Formula, Symmetry, System, Method, Remark, Result
orthorhombic AuSe₃SrY, Pnma, "vacant Se site, Wyck. 4c, x/a = 0.24, y/b = 0.25, z/c = 0.34", r²SCAN+rVV10 with HSE06 band edges, further charges may be stable, zero-phonon line energy E_ZPL for capture of a hole by the defect with charge -2 1.62 eV; reorganization energy for hole capture by the q = -2 defect 0.40 eV; average phonon energy ⟨ħω⟩ for hole trapping at a defect of charge -2 18 meV; lower limit on the Huang–Rhys factor for hole capture by a center of charge -2 23.0; classical NMP hole-capture barrier (initial charge state -2) 0.92 eV; emission peak energy for radiative hole capture in charge state -2 1.22 eV
monoclinic MgMo₆Te₆, C2/m, -, r²SCAN+rVV10, -, layer height h from lowest to highest nucleus 6.39 angstrom; interlayer distance in the bulk crystal 7.95 angstrom; shortest interlayer contact 3.70 angstrom
La(CN2)Cl, P21/m, Cl vacancy, DD-RSH-CAM, -, trap level Et − Ev (+/0) 4.34 eV; trap depth Ec − Et (+/0) 1.22 eV; trap level Et − Ev (0/-) 4.91 eV; trap depth Ec − Et (0/-) 0.65 eV
monoclinic CuNbO₃, C2/m, "native O interstitial, at the defect's most favorable μ limit", r²SCAN with HSE06 band edges, further charges may be stable, formation energy at the VBM for charge state -1 2.00 eV; formation energy at the VBM for charge state -2 3.00 eV